First-principles data

hexagonal MoTe2 by r2SCAN+D4 => calculated bandgap 0.91 eV [lab value: band gap 1.0 eV (2H, bulk, indirect)]